First-principles data

Compound & Case & Functional & Remark & Result \\
\hline
3C-SiC:Ti (F-43m, [Ti] = 1.5×10²¹ cm⁻³, 3.12% of Si sites) & neutral dopants in a periodic supercell, undoped r2SCAN lattice parameters, without SOC & r2SCAN & not checked against measurements & center of the conduction-band Ti d level relative to the valence band edge 3.22 eV; lower edge of the resonant Ti d level in the CB with respect to the VBM 2.59 eV; upper edge of the titanium d resonance in the conduction band with respect to the valence-band maximum 4.27 eV; electron occupancy of the resonant Ti d level in the CB 0.0 %; weight on the Ti site of the Ti d level in the CB 58 % \\
H2 interstitial in amorphous In2O3 & mean over sites next to voids & r2SCAN & a learned potential made the glass; not checked against measurements & lowest barrier for an elementary H2 migration step at charge 0 0.70 eV \\